Simulation summary

DFT-r2SCAN run on LiNb13O33 (No. 12), (001)-oriented surface, terminated by a half layer of LiO2, with Nb beneath finished: Δz of surface O (positive away from the slab center) = 0.20 Å, Δz of surface Li (positive away from the slab center) = -0.10 Å
r2SCAN+rVV10 on a learned potential's paths run on ZrSe3 (No. 11), vacancy-mediated Se self-diffusion, path: the easiest that leads in all three directions finished: migration barrier Em for 3D percolation = 3.25 eV
r2SCAN+rVV10 with HSE06 band edges run on Sr6SeS5 (No. 12), interstitial S (S(i)) finished: trap level Et − Ev (+/0) = 0.33 eV, donor ionization energy (+/0) = 3.02 eV, trap level Et − Ev (0/2-) = 3.20 eV, trap depth Ec − Et (0/2-) = 0.16 eV
r2SCAN+rVV10 with HSE06 band edges run on B1 SrSe, Se vacancy (VSe) (remark: further charges may be stable) finished: trap level Et − Ev (2+/+) = 1.24 eV, trap depth Ec − Et (2+/+) = 1.83 eV, trap level Et − Ev (+/0) = 2.51 eV, donor ionization energy (+/0) = 0.55 eV
r2SCAN+rVV10 with HSE06 band edges run on BiScTe3 (No. 160), interstitial H (H(i)), in the growth that favours it most finished: energy of defect formation with the Fermi level at the gap centre = 1.85 eV
DFT-HSE06 run on sinoite (Si2ON2), interstitial Ti (Ti(i)) finished: acceptor ionization energy (0/-) = 5.12 eV, trap depth Ec − Et (0/-) = 1.47 eV
PBE0 run on alpha-quartz GeO2, P–vacancy defect pair (PGe–VGe) (remark: the host may rearrange around P_Ge–v_Ge(0); P_Ge–v_Ge can rearrange into a lower defect) finished: acceptor ionization energy (0/-) = 3.70 eV
DFT-r2SCAN run on Sr2MgZn4Sn3 (No. 115), (100)-oriented surface, SrMgZn2Sn-terminated, with SrZn2Sn2 beneath finished: E_vac − EF = 3.68 eV
r2SCAN with HSE06 band edges run on Cu6Zn3Sn3Se4S8 (No. 8), Zn vacancy (VZn), site 2a at 0.51 0 0.51, in the growth that favours it most (remark: further charges may be stable) finished: defect formation energy at the valence band maximum (q = -1) = 1.84 eV, defect formation energy at the valence band maximum (q = -2) = 2.10 eV
r2SCAN with HSE06 band edges run on Cu2MgO4 (No. 88), antisite Cu on the Mg sublattice (CuMg) finished: trap level Et − Ev (3+/+) = 0.16 eV, trap depth Ec − Et (3+/+) = 1.96 eV
DFT-r2SCAN run on beta-Li3PO4, neutral P vacancy (VP), P-rich finished: defect formation energy without geometry optimisation = 18.09 eV, change in total magnetic moment = 1 μ_B
r2SCAN with HSE06 band edges run on ordered ZnSe0.5S0.5 (No. 115), antisite S on the Zn sublattice (SZn) finished: ZPL position for hole capture by a center of charge -1 = 1.69 eV, relaxation energy E_rel (hole capture, initial charge -1) = 1.07 eV, luminescence peak if a centre of charge -1 captures a hole radiatively = 0.62 eV, photoluminescence linewidth at 300 K for recombination of a valence-band hole with the defect in charge state -1 = 0.56 eV
r2SCAN+rVV10 run on CmI3 (No. 148) finished: Cm-site μ_spin magnitude (incl. SO coupling) = 6.66 μ_B
DFT-r2SCAN run on AgSCN (No. 15), (10-1)-oriented surface, S-terminated, with C beneath, from the bulk band edges finished: ionization potential = 5.94 eV
r2SCAN+U run on Sr2NiMoO6 (I4/m), neutral Sr vacancy, Sr-rich finished: change in total magnetic moment = 0.0 μ_B
DFT-r2SCAN run on La2Ni2Zn (Immm), (011) surface, ending in La over Ni finished: scalar surface stress ½ Tr f (positive if tensile) = 1.0 N/m
DFT-r2SCAN run on C40 TaGe2, (10-10)-oriented surface, terminated by a half layer of Ta, with 2 Ge beneath finished: E_vac − EF = 4.27 eV
DFT-HSE06 run on tetragonal perovskite BaTiO3, Mo atom occupying a Ba lattice site (MoBa) (remark: By its imaginary polar vibration the perfect crystal would distort at 0 K, and these numbers are for the undistorted form) finished: photoluminescence linewidth at 300 K for recombination of a valence-band hole with the defect in charge state +3 = 0.63 eV
r2SCAN with HSE06 band edges run on ordered CaHf0.5Zr0.5O3 (No. 14), Er atom occupying a Ca lattice site (ErCa) (remark: further charges may be stable) finished: ZPL position for hole capture by a center of charge 0 = 5.50 eV, relaxation energy E_rel (hole capture, initial charge 0) = 0.87 eV, average phonon energy ⟨ħω⟩ for hole trapping at a defect of charge 0 = 79 meV, lower bound on the HR factor for hole capture at charge 0 = 11.0, classical hole capture barrier (q = 0) = 6.20 eV, luminescence peak if a centre of charge 0 captures a hole radiatively = 4.64 eV
r2SCAN with HSE06 band edges run on Sr4Nb2O9 (No. 176), La atom occupying a Sr lattice site (LaSr), site 2b at 0 0 0 finished: ZPL position for hole capture by a center of charge 0 = 4.32 eV, relaxation energy E_rel (hole capture, initial charge 0) = 1.04 eV, average phonon energy ⟨ħω⟩ for hole trapping at a defect of charge 0 = 68 meV, lower bound on the HR factor for hole capture at charge 0 = 15.4, classical hole capture barrier (q = 0) = 2.57 eV, luminescence peak if a centre of charge 0 captures a hole radiatively = 3.27 eV
r2SCAN with HSE06 band edges run on post-perovskite MgGeO3 (No. 63), Ge vacancy (VGe), in the growth that favours it most (remark: further charges may be stable) finished: energy of defect formation with the Fermi level at the gap centre = 4.30 eV
DFT-r2SCAN run on Cs2CrO4 (Pnma), (100) surface, ending in Cs over O, from the bulk band edges finished: CBM depth below vacuum = 2.25 eV
r2SCAN with HSE06 band edges run on Na2BeSiO4 (No. 14), P atom occupying a Si lattice site (PSi) (remark: further charges may be stable) finished: unpaired electron count at charge +1 = 0.00, unpaired electron count at charge 0 = 1
r2SCAN with HSE06 band edges run on Sc2S3 (No. 2), P atom occupying a S lattice site (PS), site 2i at 0.01 0.71 0.88, in the growth that favours it most finished: defect formation energy at the valence band maximum (q = +1) = 1.29 eV, defect formation energy at the valence band maximum (q = 0) = 1.76 eV, defect formation energy at the valence band maximum (q = -1) = 2.42 eV
r2SCAN+rVV10 run on ZnSnAs0.208Sb1.792 (No. 122), random substitutional alloy finished: volume = 30.4 A^3/atom
DFT-r2SCAN run on CsCl-type CoAl, (100)-oriented surface, terminated by a half layer of Al, with Co beneath finished: site-projected magnetic moment of the outermost Co atoms = 1.08 μ_B
r2SCAN with HSE06 band edges run on YOF (Pnma), Pm on Y's site (remark: further charges may be stable; 4f levels left out) finished: acceptor ionization energy (0/-) = 6.15 eV, trap depth Ec − Et (0/-) = 0.51 eV, trap level Et − Ev (-/3-) = 6.24 eV, trap depth Ec − Et (-/3-) = 0.41 eV, trap level Et − Ev (3-/4-) = 6.38 eV, trap depth Ec − Et (3-/4-) = 0.27 eV
r2SCAN with HSE06 band edges run on ordered CuInSe0.5S1.5 (No. 5), In vacancy (VIn), in the growth that favours it most (remark: further charges may be stable) finished: energy of defect formation with the Fermi level at the gap centre = 2.15 eV
r2SCAN+U run on VOF2 (P1), (010) surface, ending in 2 O over VF and, on the other side, ending in F over F and V2OF finished: average surface energy = 0.64 J/m2, position of filled surface states above the valence band edge = 0.35 eV, mean tensile surface stress averaged over in-plane directions = -0.3 N/m
DFT-HSE06 run on ZnInAsTe (No. 160), antisite As on the Te sublattice (AsTe) finished: acceptor ionization energy (0/-) = 0.04 eV, trap depth Ec − Et (0/-) = 0.98 eV
r2SCAN with HSE06 band edges run on AgSnO(AsO4) (No. 15), F atom occupying an O lattice site (FO), site 4e at 0 0.08 0.25, in equilibrium with the phases into which the crystal would decompose finished: defect formation energy at the valence band maximum (q = +1) = -1.04 eV, defect formation energy at the valence band maximum (q = 0) = 1.21 eV
DFT-HSE06 run on BaSb2F12 (No. 2), (001)-oriented surface, F-terminated, with F and F beneath, from the bulk band edges finished: CBM depth below vacuum = 5.09 eV